[PBEsol at r2SCAN's lattice] alpha-quartz SiO2 (P3221), interstitial B, charge -1, C1 symmetry: bond length r(B–O) in the defect centre = 1.315 Å